First-principles data

- F-43m AlSb(110) on F-43m LuNiSb(110): r²SCAN+rVV10 work of separation 1.97 J m-2, shortest interatomic distance across the interface 2.65 Å, interfacial dipole shift 0.241 eV
- tetragonal HgCdTe2 (001) [zincblende (100)] with a tetragonal MgF2 (100) overlayer: r²SCAN+rVV10 work of separation 0.313 J m-2, shortest interatomic distance across the interface 3.01 Å, interfacial dipole shift 0.452 eV
- cubic SiGe (110) with an orthorhombic CaTiO3 (001) overlayer: r²SCAN+rVV10 work of separation 1.79 J m-2, shortest interatomic distance across the interface 1.72 Å, interfacial dipole shift -1.69 eV
- tetragonal ZrAl3 (001) with a cubic V3Si (100) overlayer: r²SCAN+rVV10 work of separation 3.48 J m-2, shortest interatomic distance across the interface 2.44 Å, work function difference (V3Si minus ZrAl3) -0.663 eV
- tetragonal SrO2 (001) with a brownmillerite Ca2Al2O5 (110) overlayer: r²SCAN+rVV10 work of separation 0.866 J m-2, shortest interatomic distance across the interface 1.73 Å, interfacial dipole shift -1.20 eV
- rhombohedral Al2O3 (0001) with an α-Li2O (111) overlayer: r²SCAN+rVV10 work of separation 1.94 J m-2, shortest interatomic distance across the interface 1.80 Å, interfacial dipole shift -1.76 eV
- Pm-3m BaZrO3(110) on Pnma LaYO3(001), fit 2: r²SCAN+rVV10 work of separation 2.80 J m-2, shortest interatomic distance across the interface 2.10 Å
- cubic RbH (100) with a NaCl-type KH (100) overlayer: r²SCAN+rVV10 work of separation 0.140 J m-2, shortest interatomic distance across the interface 3.09 Å, interfacial dipole shift 0.0597 eV
- Fm-3m CaF2(110) on Pnma MoO3(100): r²SCAN+rVV10 work of separation 0.316 J m-2, shortest interatomic distance across the interface 2.56 Å, interfacial dipole shift 0.254 eV
- hexagonal Si3N4 (0001) with a trigonal PtSe2 (0001) overlayer: r²SCAN+rVV10 (remark: this method failed a lab check: work of separation) work of separation 0.651 J m-2
- cubic TaC (100) with a cubic ScS (100) overlayer: r²SCAN+rVV10 work of separation 1.17 J m-2, shortest interatomic distance across the interface 2.27 Å, work function difference (ScS minus TaC) -0.574 eV